DFT results

compound; space group; case; method; remark; ionization energy [eV]
Na4CuSc2In3ZrS12; C2/m; (001) surface; r²SCAN+rVV10; -; 6.2
CdZnO2; I-42d, #122; (1 1 0) facet; r²SCAN; -; 5.8
Sr3Cl2F4; I4/mmm, #139; (0 0 1) facet; r²SCAN; -; 8.1
Na8CdSb2O10; P-1; (010) surface; r²SCAN; -; 3.8
Ca4Ta2O9; P2_1/c, #14; (1 0 1) facet; r²SCAN; -; 6.1
ZnIr2S4; Pnma, #62; (1 0 1) facet; r²SCAN; -; 5.0
Tl2Ti5O11; C2/m; (100) surface; r²SCAN+U+rVV10; -; 5.5
RbTlTi2O5; C2/m, #12; (0 0 1) facet; r²SCAN; -; 5.7
ZnGaAlO4; Imma, #74; (0 0 1) facet; r²SCAN; -; 6.6
PmCdF5; P-1; (001) surface; r²SCAN+rVV10; 4f levels left out; 8.3
CsMoReO7; Cmc2_1, #36; (0 1 0) facet; r²SCAN+U+rVV10; -; 7.1
ZnMo2O7; Pa-3, #205; (1 0 0) facet; r²SCAN; -; 8.7
Cs2BaSiO4; C2/m, #12; (1 1 -1) facet; DFT-LDA; -; 3.7
Ta3AsS6; P6_322, #182; (0001) facet; r²SCAN+rVV10; -; 4.4
Ba3SiO5; I4/mcm; (112) surface; r²SCAN; -; 2.5
Hf3Ir2CuInSb2; Imm2, #44; (0 1 0) facet; r²SCAN; -; 4.0